First-principles data

| formula | space group | theory | B0 [GPa] | lab value |
|---|---|---|---|---|
| α-PbO2 | - | r2SCAN | 125 | bulk modulus = 141 GPa (II) |
| Mg2Pt2W3MoS16 | Cmm2 | r2SCAN+rVV10 | 16 | - |
| CsLaThGeS2 | P3m1 | r2SCAN+rVV10 | 52 | - |
| Cs2Rb3Sr2Ta2O8F3 | C2 | r2SCAN | 34 | - |
| Ra4TiO6 | I4/mmm | r2SCAN | 83 | - |
| RbTaN2 | Pna21 | r2SCAN | 54 | - |
| Ta3Re2 | I4/mmm | PBEsol | 283 | - |
| PbFCl-type BiOBr | - | r2SCAN+D4 | 39 | - |
| Rb2GdScO4 | Pnnm | r2SCAN+rVV10 | 95 | - |
| BaSrRh4As4 | Cmmm | r2SCAN | 82 | - |
| FeTi2O5 | Cmcm | r2SCAN | 189 | - |
| Hf2ZnGeSi2Se | P4/nmm | r2SCAN | 121 | - |
| ScZr3Si4Te4 | P4mm | r2SCAN+rVV10 | 51 | - |
| Ta3ZnSi5 | C2 | LDA | 195 | - |
| Na2NiGa6Al20O41 | C2/m | r2SCAN | 169 | - |
| KYO2 | R-3m | r2SCAN+rVV10 | 92 | - |
| BeAl2SiO6 | P-1 | r2SCAN | 213 | - |
| CsPrF4 | Pnma | r2SCAN+rVV10 | 65 | - |
| Cs2AuIn6 | I4/mmm | r2SCAN+rVV10 | 21 | - |
| Hf2Te | P4/nmm | r2SCAN+D3 | 51 | - |
| SrCa3Y2Hf8Zn3Te6 | I4/mmm | PBEsol | 63 | - |
| Mo2Si | I4/mcm | r2SCAN | 260 | - |
| Ba4SrNiBi2 | Pbam | r2SCAN+rVV10 | 27 | - |
| LiC32O4N2H33 | P1 | r2SCAN+D4 | 10 | - |
| Fe3ZnC | R-3m | r2SCAN | 161 | - |
| PrNiGe3 | I4mm | LDA | 111 | - |
| TaPd2 | I4/mmm | LDA | 249 | - |
| KLa2Au4 | I4/mmm | PBEsol | 37 | - |
| langbeinite-type Cs2Mg2Mo3O12 | - | r2SCAN | 43 | - |
| Rb3Al2AsSe3 | Pnma | r2SCAN+rVV10 | 22 | - |
| LaYCoAlO6 | P21 | r2SCAN | 201 | - |
| ZnSnP2 | R3m | r2SCAN+rVV10 | 73 | ZnSnP2 (chalcopyrite, I-42d): bulk modulus = 69.4 GPa (298 K) |